DFT results

When Ge12 In3 K3 Si8 (Pm-3n, #223) (temperature: 300) is calculated with Boltzmann equation in PET-MAD, on a structure that the potential relaxed and DFT didn't, the wave-like tunneling fraction of κL at 300 K from the Boltzmann transport equation with a machine learning potential is 6.63 %, the 4-phonon scattering normalised by total scattering for heat-transporting modes at 300 K (phonon Boltzmann equation, MLFF) is 16.0 %, the phonon mean free path at 50% cumulative lattice thermal conductivity at 300 K (BTE, machine-learning potential) is 55.5 nm, the lattice thermal conductivity along the a axis at 300 K from the Boltzmann transport equation with a machine learning interatomic potential is 2.90 W/(m K), the phononic thermal conductivity κph parallel to the crystallographic b axis at 300 K from the BTE with a machine learning potential (MLP) is 2.90 W/(m K) and the lattice contribution to the c-axis thermal conductivity at 300 K from Boltzmann transport theory with a machine learning potential (MLP) is 2.90 W/(m K).
We ran Boltzmann equation in PET-MAD, on a structure that the potential relaxed and DFT didn't on In6WO12 (R-3) (temperature: 300) and found that its wave-like tunneling fraction of κL at 300 K from the Boltzmann transport equation with a machine learning potential is 21.88 %, its 4-phonon scattering normalised by total scattering for heat-transporting modes at 300 K (phonon Boltzmann equation, MLFF) is 4.3 %, its phonon mean free path at 50% cumulative lattice thermal conductivity at 300 K (BTE, machine-learning potential) is 17.2 nm, its lattice thermal conductivity along the a axis at 300 K from the Boltzmann transport equation with a machine learning interatomic potential is 2.56 W/(m K), its phononic thermal conductivity κph parallel to the crystallographic b axis at 300 K from the BTE with a machine learning potential (MLP) is 2.56 W/(m K) and its lattice contribution to the c-axis thermal conductivity at 300 K from Boltzmann transport theory with a machine learning potential (MLP) is 3.90 W/(m K).
We ran Boltzmann equation in PET-MAD, on a structure that the potential relaxed and DFT didn't on the magnesium indium phosphide MgIn2P2 (P63/mmc, #194) (temperature: 300) and found that its wave-like tunneling fraction of κL at 300 K from the Boltzmann transport equation with a machine learning potential is 5.72 %, its 4-phonon scattering normalised by total scattering for heat-transporting modes at 300 K (phonon Boltzmann equation, MLFF) is 7.2 %, its phonon mean free path at 50% cumulative lattice thermal conductivity at 300 K (BTE, machine-learning potential) is 30.1 nm, its lattice thermal conductivity along the a axis at 300 K from the Boltzmann transport equation with a machine learning interatomic potential is 3.00 W/(m K), its phononic thermal conductivity κph parallel to the crystallographic b axis at 300 K from the BTE with a machine learning potential (MLP) is 3.00 W/(m K) and its lattice contribution to the c-axis thermal conductivity at 300 K from Boltzmann transport theory with a machine learning potential (MLP) is 3.70 W/(m K).
When As1 O6 Pt1 Y1 (P312, #149) (temperature: 300) is calculated with Boltzmann equation in PET-MAD, on a structure that the potential relaxed and DFT didn't, the wave-like tunneling fraction of κL at 300 K from the Boltzmann transport equation with a machine learning potential is 0.97 %, the 4-phonon scattering normalised by total scattering for heat-transporting modes at 300 K (phonon Boltzmann equation, MLFF) is 3.0 %, the phonon mean free path at 50% cumulative lattice thermal conductivity at 300 K (BTE, machine-learning potential) is 55.4 nm, the lattice thermal conductivity along the a axis at 300 K from the Boltzmann transport equation with a machine learning interatomic potential is 17.72 W/(m K), the phononic thermal conductivity κph parallel to the crystallographic b axis at 300 K from the BTE with a machine learning potential (MLP) is 17.72 W/(m K) and the lattice contribution to the c-axis thermal conductivity at 300 K from Boltzmann transport theory with a machine learning potential (MLP) is 8.99 W/(m K).